Calculated properties

orthorhombic Sc3Zn2Al (Cmmm); r2SCAN meta-GGA; elastic tensor component C11 163 GPa; elastic tensor component C12 7.3 GPa; elastic tensor component C13 69.2 GPa; elastic tensor component C22 175 GPa; elastic tensor component C23 65.0 GPa; elastic tensor component C33 113 GPa